DFT results

CHOH(ads) → HCO(ads) + H(ads) on Si-terminated Mo₅Si₃(110); r²SCAN+rVV10//rev-vdW-DF2 (remark: not checked against measurements); reaction energy (each species adsorbed separately) -0.76 eV
reaction Ta(NH2)Cp(CO)2* → TaCp(NH)(CO)2* + H* on N-terminated ε-TaN(10-11); rev-vdW-DF2 (remark: this method puts whole depositions too far uphill); reaction energy (each species adsorbed separately) -1.16 eV
reaction Ru(acac)* → Ru(CH3C(O)CHC(CH2)O)* + H* on Al/Ru-terminated RuAl(110), acac: acetylacetonate; optB88-vdW//rev-vdW-DF2 (remark: this method puts whole depositions too far uphill); reaction energy (each species adsorbed separately) -0.34 eV
OH-terminated SiO₂(101) (α-cristobalite, single silanols, 4.9 OH nm⁻²), etch step (*O)SiF3 + HCl(g) + H2O(g) → *OH + H2O(g) + SiClF3(g) (HCl breaking the last Si-O back bond, with H2O as the proton's relay; once the site has reacted with 2 HF), 1.63 nm² slab model; rev-vdW-DF2//r²SCAN+rVV10 (remark: not checked against measurements); reaction energy (from the separated reactants to the separated products) 0.44 eV; reaction energy (from the separated reactants to the separated products, at the best site found) 0.30 eV; reaction energy (from the separated reactants to the adsorbed products, before desorption) -0.33 eV; desorption energy of both gaseous products 0.78 eV